Computed values

| Crystal | Space group | Case | Method | Remark | Result |
|---|---|---|---|---|---|
| SnGe13 | P1, no. 1 | - | GFN1-xTB (tight binding) | - | electronic DOS in a window of about ±0.4 eV centered on the Fermi energy 0.067 states/eV per atom |
| IrCu2 | P-3m1 | Ag substituting for Cu, 1 in 18 | OFR2 | doubtful: it includes the strain energy of another functional's geometry | substitutional energy 0.47 eV |
| ordered CsMg0.5Cd0.5P | P-4m2, no. 115 | neutral interstitial fluorine atom (F_i), 24-atom cell, from the pure elements | PBEsol | - | formation energy E_f -3.33 eV |
| Rh2Au3Zn4 | P-3m1, no. 164 | (10-10) surface, 11.1 Å film | r2SCAN+SOC | - | electron work function 4.70 eV |
| Ba2AgSbO6 | I4/m, no. 87 | neutral antimony vacancy (V_Sb), 50-atom cell, from the pure elements | HSE06 | - | formation energy E_f 11.14 eV |
| IrRh2NiAl4 | R-3m, no. 166 | - | r2SCAN | - | electronic DOS in a window of about ±0.4 eV centered on the Fermi energy 0.463 states/eV per atom |
| ordered Ba2Sr0.75Ca0.25NBi | I4/mmm, no. 139 | - | HSE06 | - | calculated energy band gap 0.25 eV |
| ZrTi2GeO8 | C222, no. 21 | neutral titanium on the zirconium site (Ti_Zr), 72-atom cell | RS-DDH | - | calculated maximum gap around the Fermi energy 4.429 eV; calculated HOMO-LUMO gap 4.429 eV |
| CdCoC2O6 | R-3, no. 148 | sulfur dopant on an oxygen site (S_O), 1 in 24 | HISS | - | calculated maximum gap around the Fermi energy 5.047 eV; calculated HOMO-LUMO gap 5.047 eV; total spin moment per cell 12 μ_B; largest atomic spin magnetic moment 2.750 μ_B |
| NaYCoWO6 | P21, no. 4 | neutral yttrium on the tungsten site (Y_W), 40-atom cell | HISS | - | calculated HOMO-LUMO gap 3.441 eV; total spin moment per cell 15 μ_B; largest atomic spin magnetic moment 3.153 μ_B |
| In3Ga3SSe5 | - | Ge substituting for Ga (next to 1 In, 2 S and 1 Se) in a sheet, 1 in 9 | r2SCAN | doubtful | electron work function 4.72 eV |
| IrZn2Ge | - | (0001) film, about 8 Å thick (on the ordered crystal's own axes) | r2SCAN | - | electronic DOS in a window of about ±0.2 eV centered on the Fermi energy 0.208 states/eV per atom |
| NbRu2Al | Fm-3m | Mo substituting for Nb, 1 in 8 | rVV10 | - | substitutional energy 1.30 eV |
| MgLa3Al2 | P-3m1, no. 164 | zirconium dopant on a lanthanum site (Zr_La) (next to 4 Al and 4 Mg), 1 in 18 | optB88-vdW | - | electronic DOS in a window of about ±0.4 eV centered on the Fermi energy 0.775 states/eV per atom |
| Mg8Pd2Sn3 | Cmmm, no. 65 | neutral magnesium vacancy (V_Mg) (7-fold site), 26-atom cell, from the pure elements | SCAN | doubtful: it includes the strain energy of another functional's geometry | formation energy E_f 1.41 eV |
| LaRuSi2 | P21/m, no. 11 | yttrium dopant on a lanthanum site (Y_La), 1 in 8 | rev-vdW-DF2 | doubtful: it includes the strain energy of another functional's geometry | substitutional energy -0.02 eV |
| Au2Cu | I4/mmm, no. 139 | - | r2SCAN | - | lattice constant a 2.838 Å; unit-cell parameter c 11.59 Å; crystal density 16.27 g/cc; average distance from each atom to its closest neighbor 2.689 Å; closest atom–atom distance 2.689 Å |
| powellite (CaMoO4) | - | nitrogen dopant on an oxygen site (N_O), 12.5% N | PBEsol | - | total spin moment per cell 1 μ_B |
| Ir3InAl2 | P4/mmm, no. 123 | gallium dopant on an indium site (Ga_In), 1 in 4 | r2SCAN+SOC | - | electronic DOS in a window of about ±0.4 eV centered on the Fermi energy 0.231 states/eV per atom |
| Nb2GaN | P63/mmc, no. 194 | (10-10) surface, 10.8 Å film | r2SCAN | - | electronic DOS in a window of about ±0.2 eV centered on the Fermi energy 0.497 states/eV per atom |
| BeAg2SnS4 | I-4, no. 82 | - | PET-MAD-S 1.6 (machine-learned potential) | - | ΔE_f -0.58 eV atom⁻¹ |
| Sr4MnRe3Si4 | I-42m, no. 121 | - | N12 | not the ground state | calculated energy band gap 0.00 eV |
| Co4NiCu3 | R-3m, no. 166 | neutral copper vacancy (V_Cu), 32-atom cell | PBEsol | - | electronic DOS in a window of about ±0.4 eV centered on the Fermi energy 1.126 states/eV per atom; spin polarization near the Fermi level -66.87 %; total spin moment per cell 27.71 μ_B; largest atomic spin magnetic moment 1.700 μ_B |
| ordered BiSbSe1.5Te1.5 | - | neutral antimony on the tellurium site (Sb_Te) (3-fold site) in a sheet, 20-atom cell | HISS | doubtful | E_vac − E_CBM 5.16 eV |